First-principles data

At the PET-OMat-S+D3(BJ) (machine-learned potential) level, a neutral native Mo interstitial (Mo_i) in MoSSe (P-3m1, No. 164) (24-atom supercell, elemental reference states) shows a formation energy E_f of 0.79 eV.